Ba₂Pt₅Si in I4mm, no. 107; SOGGA; electronic DOS in a window of about ±0.4 eV centered on the Fermi energy: 0.371 states/eV per atom
BaIrZr in P4/nmm, no. 129, neutral native zirconium interstitial, 24-atom supercell; PBEsol; electronic DOS in a window of about ±0.4 eV centered on the Fermi energy: 0.870 states/eV per atom
Cu₂LaZn₁₀ in P1̄, no. 2; BEEF-vdW; electronic DOS in a window of about ±0.4 eV centered on the Fermi energy: 0.345 states/eV per atom
CaRh₂Si₂ in I4/mmm, no. 139, germanium-on-silicon substitution, 1/10 substitution; PET-MAD-S 1.6 (machine-learned potential); substitutional energy: 0.4 eV